First-principles data

formula; space group; case; method; WF [eV]
Ni2In3; No. 164; (0001)-oriented surface, 10.7 Å thick film; DFT (PBE); 4.12